Simulation summary

* CaZn2AlSi(100) surface in I-4m2, film thickness 10.0 Å: r2SCAN calculated band gap 0.0 eV
* ZrAuGa(110) surface in Pnma, film thickness 5.2 Å: HSE06 (remark: doubtful: it includes the strain energy of another functional's geometry) surface energy 1.6 J/m2
* Ba2ZnSi3 in Fmmm, point defect V_{Ba}× (next to 8 Si and 4 Zn), 24-atom supercell, referenced to the pure elements: MACE-MPA-0 (machine-learned potential) defect formation energy 2.3 eV
* FeB in Cmcm, point defect Bi_{Fe}, 1 of 12 replaced: HSE06 density of states within about 0.4 eV of the Fermi level 0.224 states/eV per atom, spin polarisation near the Fermi level -31.88 %, net spin moment of the cell 30.57 μB, largest spin moment on one atom 3.087 μB
* SrMgCu2Si2 in P-3m1, point defect Ag_{Mg}, 1 of 4 replaced: HSE06 substitution energy 0.9 eV
* CsPdBr3 in C2/m, (010) surface, 21.4 Å film: r²SCAN+SOC electron affinity 4.7 eV
* Mg2ZnO3(010) surface in Cmmm, film thickness 6.4 Å: r2SCAN calculated band gap 2.0 eV
* HfTi3Ni3Si5 in Pm, neutral Ti vacancy (next to 3 Ni, 7 Si and 2 Ti), 24-atom cell: HLE17 density of states within about 0.4 eV of the Fermi level 0.690 states/eV per atom
* Ag7Cu3 in R-3m, neutral Cu vacancy (12-fold site), 40-atom cell: r2SCAN mean outward shift of the defect site's first shell of neighbours -0.044 Å, largest shift of a host atom 0.114 Å
* GeS in P21/m: rVV10 calculated widest gap near the Fermi level 0.667 eV, calculated gap between filled and empty levels 0.667 eV; vs expt.: GeS (Pnma): band gap = 1.8 eV (300 K)
* Rh2NiSe6 in P-1: r2SCAN density of states within about 0.4 eV of the Fermi level 0.396 states/eV per atom
* IrGe4 in P3121, point defect Ti_{Ir}, 1 of 6 replaced: r2SCAN density of states within about 0.4 eV of the Fermi level 0.312 states/eV per atom
* ordered Mg0.5Cd0.5S in Cm: PET-MAD-S 1.6 (machine-learned potential) energy of formation -1.3 eV/atom
* BaAu2AlSn in P4/nmm, neutral Sn-on-Au antisite (4-fold site), 30-atom cell, from the pure elements: PET-OMat-S (machine-learned potential) defect formation energy 0.5 eV
* FeTi2Si2(010) surface in C2/m, film thickness 7.5 Å: mBEEF net moment 0.4 μB/atom
* CoPtNiSi3 in R3m: PBEsol density of states within about 0.2 eV of the Fermi level 0.516 states/eV per atom
* Pb3Sn3TeSe5 in Cm: MACE-MPA-0 (machine-learned potential) highest zone-centre vibration of the computed cell 158.7 cm⁻¹, energy of mixing from PbSnTe2 and PbSnSe2 in the P-3m1 structure 4.484 meV/atom
* Sc4Te4Se in C2/m, (110) surface, 11.3 Å film: HSE06 (remark: doubtful: it includes the strain energy of another functional's geometry) surface energy 0.9 J/m2
* CaZr2Zn6 in P6/mmm, point defect V_{Zr}×, periodic cell with 27 atoms: LDA density of states within about 0.4 eV of the Fermi level 0.703 states/eV per atom
* Ta4NbC4(001) surface in I4/m, film thickness 8.9 Å: r²SCAN+SOC work function 3.7 eV
* CoNi2Cu5 in Pm, point defect V_{Cu}× (next to 10 Cu and 2 Ni), periodic cell with 32 atoms: r2SCAN density of states within about 0.4 eV of the Fermi level 0.668 states/eV per atom, spin polarisation near the Fermi level -51.77 %, net spin moment of the cell 11.78 μB, largest spin moment on one atom 2.019 μB
* BaIr2GaSn in P4/nmm, (100) surface, 8.9 Å film: WC work function 3.5 eV
* SrNiH6 in R-3m: HSE06 energy of formation -0.3 eV/atom
* Pd5Ni in P4/mmm, (110) surface, 5.8 Å film: HSE06 net moment 0.5 μB/atom
* In3Ga3STe5, neutral Ga vacancy (next to 1 In and 3 Te) in a sheet, 60-atom cell: LDA net spin moment of the cell 1 μB, largest spin moment on one atom 0.352 μB
* In2Ga5P3Sb4 in Cm, point defect Te_{P} (next to 4 In), 1 of 9 replaced: r2SCAN (remark: doubtful) substitution energy 0.6 eV
* zinc blende BeS: MACE-MPA-0 (machine-learned potential) volume 14 Å³/atom
* Pd2PtAgO6 in Cmmm: MACE-MPA-0 (machine-learned potential) shear modulus (Hill average) 51.09 GPa, Young's modulus (Hill average) 138.0 GPa, highest zone-centre vibration of the computed cell 574.6 cm⁻¹, energy of mixing from Pt3AgO6 and Pd3AgO6 in the Cmmm structure 0.151 meV/atom, Poisson's ratio (Hill average) 0.350, longitudinal speed of sound in a polycrystal 5.123 km/s
* Co4PtNi in Pmm2: HSE06 net moment 1.5 μB/atom
* AlHfNbO6 in P42nm, point defect V_{Nb}×, periodic cell with 36 atoms: HSE06 mean outward shift of the defect site's first shell of neighbours 0.194 Å, largest shift of a host atom 0.801 Å
* La2Pt4AuSn3 in P-4m2, point defect Pt_{La}×, periodic cell with 30 atoms: HISS density of states within about 0.4 eV of the Fermi level 0.443 states/eV per atom
* Sc8C3N in R-3m, point defect V_{Sc}× (next to 3 C), periodic cell with 24 atoms: r2SCAN mean outward shift of the defect site's first shell of neighbours 0.130 Å, largest shift of a host atom 0.130 Å